Mn5O8 in C2/m | r2SCANh | calculated energy band gap 2.02 eV
AsIn2Sb in P-4m2 | the RPA on the bulk modulus (on r2SCAN's orbitals) | RPA bulk modulus 53.2 GPa
C9H11O2N3S in Cc | HSE | calculated smallest direct band-gap energy Eg,dir 3.36 eV
N2ZnZr in R-3m | HSE | calculated smallest direct band-gap energy Eg,dir 3.47 eV
Al2CS in I-42d | r2SCAN+rVV10 | magnetization M 0.00 Bohr magnetons per atom
Co3Ga2Mn3 in R3m | r²SCAN | cell volume per atom 12.1 Å³/atom
Y2AsS in R-3m | r²SCAN | crystallographic density Dx 5.16 g/cm^3 | decomposition energy (negative if stable) 2 meV atom⁻¹ | DOS at EF 0.30 per eV per atom
AsTiZr (001) surface in I4/mmm | r²SCAN | work function Φ 2.86 eV
GeO6Si2 in C2/c | HSE | calculated smallest direct band-gap energy Eg,dir 6.82 eV
MgMo2O4 in Fd-3m, u: 4.4, double counting: following, bands: r2scan, kelvin: 600 | r2SCAN+DMFT at 600 K with U = 4.4 eV, paramagnetic | largest PM-state long-lived site magnetic moment along one axis calculated with DMFT 2.57 μB | largest equal-time local moment ⟨m_z²⟩^(1/2) from dynamical mean-field theory (DMFT) 2.78 μB
InLuPt in P-62m | r²SCAN | magnetization M 0.00 Bohr magnetons per atom
As2Cd2Sr in P-3m1 | HSE | calculated smallest direct band-gap energy Eg,dir 0.87 eV